Calculated properties

| Formula | Symmetry | Functional | Remark | InSe–AlSe mixing energy (Fm-3m endmembers as reference) [meV atom⁻¹] |
|---|---|---|---|---|
| AlIn3Se4 | Pm-3m | MACE-MPA-0 (machine-learned potential) | doubtful: the cell and its end members may not have kept one structure | 34.88 |